Computed values

Calculations on Cd2KRb2Cl7 (space group I4/mmm) with r2SCAN+rVV10 yield an electron effective mass in the ab plane of 0.35 m_0 and an effective electron mass in the c direction of 1.6 m_0.

Calculations on MoPaAcO6 (space group Pc) with r2SCAN meta-GGA yield a magnitude of the spin contribution to the molybdenum magnetic moment in the presence of SOC of 0.97 μB and a net spin moment with SOC of 1.99 μB per formula unit.